cubic Mn3Be3C [Fd-3m], double counting: fixed, bands: pbesol, kelvin: 600 by PBEsol+DMFT at 600 K with a fixed double counting, paramagnetic => paramagnetic DMFT band gap 0.0 eV, DMFT mass enhancement 2.31, DMFT electronic specific heat coefficient per formula unit 45.2 mJ/(mol K²), largest long-lived local moment along one axis in paramagnetic DMFT 1.07 Bohr magnetons, largest instantaneous local magnetic moment along one axis from DMFT 2.22 Bohr magnetons